Computed values

r2SCAN, with a core hole run on SrCuH (Cmcm), element: Cu finished: average Cu 2p3/2 binding energy (core-hole method) = 932.85 eV, span of 2p3/2 XPS binding energies over all copper sites = 0.00 eV